- BiS2 (C2/m), (0 0 1) surface, film 4.4 angstroms in thickness: PBEsol ⟨dNN⟩ 2.393 Å, film thickness t from the outermost nuclear positions 3.077 Å, smallest interatomic separation 2.093 Å
- Ag (Fm-3m), (111) surface, 11.7 Å film: PBEsol ⟨dNN⟩ 2.867 Å, film thickness t from the outermost nuclear positions 9.376 Å, smallest interatomic separation 2.867 Å
- Ga7AlTe2Se2S4, two-dimensional crystal: PBE ⟨dNN⟩ 2.415 Å, height difference Δz between the highest and lowest atoms 5.075 Å, unit-cell edge length a 7.620 Å, lattice constant b 13.11 Å, mean interatomic distance between aluminum and its 4 nearest neighbouring atoms 2.511 Å, mean interatomic distance between gallium and its 4 nearest neighbouring atoms 2.477 Å
- Mn2Fe3 (C2/m), (001) surface, 8.8 Å film: PBEsol ⟨dNN⟩ 2.391 Å, film thickness t from the outermost nuclear positions 8.015 Å, smallest interatomic separation 2.363 Å
- CuMn4 (R-3m), (10-11) surface, film 6.4 angstroms in thickness: PBEsol (remark: doubtful) ⟨dNN⟩ 2.206 Å, film thickness t from the outermost nuclear positions 5.298 Å, smallest interatomic separation 2.080 Å
- ScLuP2 (P4/mmm), (1 1 0) surface, film 8.2 angstroms in thickness: PBE ⟨dNN⟩ 2.663 Å, film thickness t from the outermost nuclear positions 5.625 Å, smallest interatomic separation 2.577 Å
- ordered RuGe0.5Si0.5 (P21), (1 0 0) surface, film 14.4 angstroms in thickness: PBE ⟨dNN⟩ 2.443 Å, film thickness t from the outermost nuclear positions 12.94 Å, smallest interatomic separation 2.398 Å
- CoPt2Al2 (Imm2), (010) surface, 5.6 Å film: PBE ⟨dNN⟩ 2.459 Å, film thickness t from the outermost nuclear positions 3.932 Å, smallest interatomic separation 2.360 Å